When the (0001) surface of hexagonal diamond Si (P63/mmc) (19.1 Å film, hydrogen-capped) is calculated with DFT-PBE, the centre-to-centre vertical distance between the film's highest and lowest atoms other than hydrogen is 16.66 Å and the shortest distance between non-H atoms is 2.355 Å.
When the (11-20) surface plane of wurtzite Si0.5Ge0.5 (11.9 Å film, hydrogen-capped) is calculated with DFT-PBE, the centre-to-centre vertical distance between the film's highest and lowest atoms other than hydrogen is 9.788 Å and the shortest distance between non-H atoms is 2.402 Å.